First-principles data

Nb2Si [I4/mcm]
functional: DFT-r2SCAN
hyperbolic window width ΔE: 0.00 eV
C*ab: 1
L*: 79
redness (a*): 1
CIE 1976 colour parameter b*: 0.0
minimum principal-axis plasma energy ħω_p,min: 2.98 eV